DFT results

- monoclinic As2In5P3 in C2/m, germanium substitutional on phosphorus (site 2 of 2), 1/9 substitution: r2SCAN-L (remark: doubtful: it includes the strain energy of another functional's geometry) substitution energy 0.80 eV
- hexagonal BiGa5Sr5 in P-6m2, indium substitutional on bismuth, 1/4 substitution: r2SCAN+SOC (remark: doubtful: it includes the strain energy of another functional's geometry) substitution energy 1.07 eV
- Sc3InS in R-3m, Bi substituting for In, 1 in 7: vdW-DF3-opt1 (remark: doubtful: it includes the strain energy of another functional's geometry) substitution energy 0.19 eV
- D022 NbPd3 in I4/mmm, titanium substitutional on palladium (site 2 of 2), 1/27 substitution: HSE06 substitution energy 1.09 eV
- cubic Ta3W5 in Im-3m, zirconium substitutional on tantalum, 1/12 substitution: r2SCAN+SOC (remark: doubtful: it includes the strain energy of another functional's geometry) substitution energy 1.08 eV
- scheelite-type yttrium orthovanadate, tellurium substitutional on yttrium, 1/4 substitution: r2SCAN+D3(BJ)-ATM substitution energy 9.63 eV
- β-aluminum titanate in Cmcm, antimony substitutional on titanium, 1/6 substitution: r2SCAN (remark: doubtful) substitution energy 7.45 eV
- hexagonal Ni3Ta in P63/mmc, niobium substitutional on tantalum, 1/6 substitution: HSE06 substitution energy 0.26 eV